{"formula": "Ca2ZnF8", "sg": "P-1", "xc": "r2SCAN meta-GGA", "calculated direct-gap volume deformation potential aV [eV]": 2.88, "relative change in magnetic moment per unit volumetric strain, (dM/M)/(dV/V)": 0.07, "K [GPa]": 66.1}
{"formula": "Sr2ZnP2", "sg": "Cmc21", "xc": "r2SCAN+rVV10", "calculated direct-gap volume deformation potential aV [eV]": -2.44, "K [GPa]": 51.4}
{"formula": "As2Te2S", "sg": "R-3m", "xc": "r2SCAN+rVV10", "calculated direct-gap volume deformation potential aV [eV]": 3.45, "K [GPa]": 31.7}
{"formula": "CsNbB2O6", "sg": "Pmn21", "xc": "r2SCAN meta-GGA", "calculated direct-gap volume deformation potential aV [eV]": 3.39, "K [GPa]": 54.7}
{"formula": "Ba4Ge3S9Cl2", "sg": "P63", "xc": "r2SCAN+rVV10", "calculated direct-gap volume deformation potential aV [eV]": 0.33, "K [GPa]": 28.9}
{"formula": "BiFe2ScO6", "sg": "R3", "xc": "r2SCAN+U", "calculated direct-gap volume deformation potential aV [eV]": -0.41, "relative change in magnetic moment per unit volumetric strain, (dM/M)/(dV/V)": 0.15, "K [GPa]": 156}
{"formula": "4H-stannic selenide", "sg": "P63mc", "xc": "r2SCAN+rVV10", "calculated direct-gap volume deformation potential aV [eV]": 2.29, "K [GPa]": 24.9}
{"formula": "Ra2NCl", "sg": "R-3m", "xc": "r2SCAN+rVV10", "calculated direct-gap volume deformation potential aV [eV]": 2.47, "K [GPa]": 41.7}
{"formula": "AgZn2WO6", "sg": "P1", "xc": "r2SCAN meta-GGA", "calculated direct-gap volume deformation potential aV [eV]": -0.25, "relative change in magnetic moment per unit volumetric strain, (dM/M)/(dV/V)": 0.47, "K [GPa]": 68.5}
{"formula": "GaSb3Se6", "sg": "Cmc21", "xc": "r2SCAN+rVV10", "calculated direct-gap volume deformation potential aV [eV]": 1.32, "K [GPa]": 18.6}
{"formula": "Ca2CrHfO6", "sg": "P21/c", "xc": "r2SCAN+U", "calculated direct-gap volume deformation potential aV [eV]": -0.15, "relative change in magnetic moment per unit volumetric strain, (dM/M)/(dV/V)": 0.44, "K [GPa]": 183}
{"formula": "C12H11N3", "sg": "P21", "xc": "r2SCAN+rVV10", "calculated direct-gap volume deformation potential aV [eV]": 1.72, "K [GPa]": 11.9}
{"formula": "Li2NiW2O8", "sg": "P-1", "xc": "r2SCAN+U", "calculated direct-gap volume deformation potential aV [eV]": 0.49, "relative change in magnetic moment per unit volumetric strain, (dM/M)/(dV/V)": 0.02, "K [GPa]": 125}
{"formula": "Bi4GeS7", "sg": "P-3m1", "xc": "r2SCAN+rVV10", "calculated direct-gap volume deformation potential aV [eV]": 4.81, "K [GPa]": 33.7}
{"formula": "K2Zr2O5", "sg": "Pnna", "xc": "r2SCAN meta-GGA", "calculated direct-gap volume deformation potential aV [eV]": -1.51, "K [GPa]": 84.8}
{"formula": "ZnGa2SiAs4", "sg": "I-42m", "xc": "r2SCAN meta-GGA", "calculated direct-gap volume deformation potential aV [eV]": -7.62, "K [GPa]": 74.7}
{"formula": "La3GaSe6", "sg": "Cmc21", "xc": "r2SCAN+rVV10", "calculated direct-gap volume deformation potential aV [eV]": 0.65, "K [GPa]": 52.8}
{"formula": "lanthanum orthotantalate", "sg": "C2/c", "xc": "r2SCAN meta-GGA", "calculated direct-gap volume deformation potential aV [eV]": 1.11, "K [GPa]": 133}
{"formula": "BaCu2Sb2Se6", "sg": "P-1", "xc": "r2SCAN+rVV10", "calculated direct-gap volume deformation potential aV [eV]": 1.38, "K [GPa]": 13.7}
{"formula": "BaFeRhO6", "sg": "P312", "xc": "r2SCAN+U", "calculated direct-gap volume deformation potential aV [eV]": -1.46, "relative change in magnetic moment per unit volumetric strain, (dM/M)/(dV/V)": 0.78, "K [GPa]": 91.2}